First-principles data

crystal; case; theory; remark; ΔEB(O 1s, initial state) with respect to the pristine-film O average [eV]; change in the atom's initial-state O 1s binding energy on introducing the defect [eV]
amorphous InGaZnO4 with a low mass density of 4.75 g cm⁻³; "O atom (bonded to 1 In, 1 Ga and 2 Zn; 2.62 Å from the defect) at an O vacancy holding one H (charge -1; as H on metal; the missing O was bonded to 1 In, 1 Ga and 1 Zn; nearest metals In at 1.7 Å, Zn at 1.8 Å, Ga at 2.3 Å, In at 3.7 Å and In at 4.2 Å)"; r2SCAN; "not checked against measurements; a learned potential made the glass; metals trap two of the electrons, and in HSE06 such forms are almost never as stable as charge +1; without the cell's charged background, about 0.2 eV higher per unit of positive charge; with the core hole its sign may differ"; -0.13; 0.20